Simulation summary

1. 4H-silicon carbide, vanadium replacing Si paired with Cl replacing C, 4H polytype, charge -1, spin 3/2, on the hexagonal site of C and the hexagonal site of Si, about Cs symmetry, nucleus: C with 3 Si at 1.83 to 1.84 Å and 1 V at 1.99 Å, 1.99 Å from the atom with the most spin, mean of 3 alike: PBEsol on HSE06 geometries isotropic ¹³C hyperfine coupling a -6.92 MHz, axial ¹³C hyperfine coupling b (A∥ = a + 2b) -0.71 MHz, net spin on the atom (in its Voronoi cell) 0.010 electrons